Simulation summary

formula, symmetry, functional, result
TiOsGa, P63/mmc, PBE, total magnetic moment per atom 0.00 Bohr magnetons per atom
BaSrCu4O8, No. 65, r2SCAN, mass density 4.89 g cm⁻³; energy relative to competing phases 11 meV per atom; crystal binding energy relative to isolated atoms 4.46 eV atom⁻¹